First-principles data

crystal	case	functional	remark	¹⁷O quadrupolar coupling constant C_Q [MHz]	quadrupole asymmetry parameter η
amorphous Ga-Zn-O with Ga:Zn = 1:2	O atom (bonded to 1 Ga and 3 Zn; 2.70 Å from the defect) at an O vacancy holding one H (charge +1; as H on metal; the missing O was bonded to 2 Ga and 1 Zn; nearest metals Ga at 2.1 Å, Zn at 2.3 Å, Ga at 2.4 Å, Ga at 3.0 Å and Zn at 3.2 Å)	r2SCAN	such values missed their lab check; a learned potential made the glass; includes a lasting rearrangement of the glass; the sign means little, as η is near 1	-1.50	0.99